Calculated properties

crystal & system & functional & remark & reaction energy (from the separated reactants to the adsorbed products) [eV] & reaction energy (from the separated reactants to the separated products) [eV] & desorption energy of the gaseous product [eV] \\
\hline
a-HfO₂ with a surface OH coverage of 6.7 per nm² & reaction O-H* + Mo(NtBu)2(NMe2)2 → O-Mo(NtBu)2(NMe2)* + HNMe2 (Mo(NtBu)2(NMe2)2 = bis(tert-butylimido)bis(dimethylamido)molybdenum), 2.39 nm² surface unit cell & ωB97M-V//r2SCAN+rVV10 & not checked against measurements; one patch of a glass that a learned potential made & -2.49 & -1.40 & 1.09 \\
α-cristobalite SiO₂(101) slab terminated by single silanols at a coverage of 4.9 nm⁻² & reaction O-H* + Hf(NEtMe)4 → O-Hf(NEtMe)3* + HNEtMe (Hf(NEtMe)4 = tetrakis(ethylmethylamido)hafnium), 1.63 nm² surface unit cell & r2SCAN+rVV10 & not checked against measurements & -2.60 & -1.77 & 0.83 \\